Simulation summary

With PBE, we obtain for a neutral Ge vacancy (site 7 of 8) in Ge2Si [P3m1] (36-atom cell) (remark: doubtful) a net spin magnetic moment per cell of 0.354 Bohr magnetons and a maximum local spin moment of 0.020 Bohr magnetons.
With HSEsol, we obtain for Ge substituting for Al (site 3 of 4) in Al4Se3S [P3m1] (1 in 16) (remark: doubtful) a net spin magnetic moment per cell of 0.500 Bohr magnetons and a maximum local spin moment of 0.014 Bohr magnetons.
With mBJ, we obtain for phosphorus replacing oxygen (next to 1 Si) in Mg4SnSiO8 [F-43m, cubic] (12.5% P) a net spin magnetic moment per cell of 1 Bohr magnetons and a maximum local spin moment of 0.477 Bohr magnetons.
Calculations on neutral ruthenium on the antimony site in marcasite-type RuSb2 (under +0.8% of biaxial strain in the (001) plane, 24-atom cell) with r2SCAN yield a net spin magnetic moment per cell of 1.008 Bohr magnetons and a maximum local spin moment of 0.842 Bohr magnetons.